First-principles data

With DFT-LDA, we obtain for Ga3AlO6 (R3) (remark: doubtful: it includes the strain energy of another functional's geometry) a formation energy of -2.47 eV per atom. With PET-OMat-S (machine-learned potential), we obtain for Ga4P3Sb (Cm) a formation energy of -0.30 eV per atom. With DFT (PBE), we obtain for RuPt5GeSi5 (Pm) a formation energy of -0.55 eV per atom. Calculations on a two-dimensional crystal of LuNbN2Br2 with DFT (PBEsol) (remark: doubtful) yield a formation energy of -1.54 eV per atom.